Calculated properties

[r²SCAN+DMFT at 600 K with a fixed double counting, paramagnetic] Ga3CrNb6N2 in R32, rhombohedral, double counting: fixed, bands: r2scan, kelvin: 600: band gap of the paramagnetic state from DMFT = 0.0 eV, DMFT local moment m_loc on long timescales = 1.62 μ_B, instantaneous local moment from dynamical mean-field theory = 2.58 μ_B